Computed values

(100) germanium with a 2×1 dimer reconstruction and every dimer atom singly F-terminated, etch step F2(g) → F (on a further Ge and a further Ge) + F (on the site's own Ge), with the surface's Ge-Ge parted (the first reaction of F2 near the Ge-Ge back bond of (*Ge)GeF3; once the site has reacted with 2 F2), periodic slab with a lateral area of 1.28 nm² by r2SCAN+rVV10 -> change in surface-normal dipole per cell with products adsorbed vs. the pre-reaction surface (outward positive) -0.21 e Å